Computed values

According to r²SCAN, a monoclinic AuAsTe(001) slab (C2/m) (13.1 Å slab) has a work function of 4.62 eV.
At the r²SCAN level, the (10-10) surface of Sc3CoIn3Ge2 (P-62m) (6.1 Å film) shows a density of states within about 0.2 eV of the Fermi level of 0.634 states/eV per atom.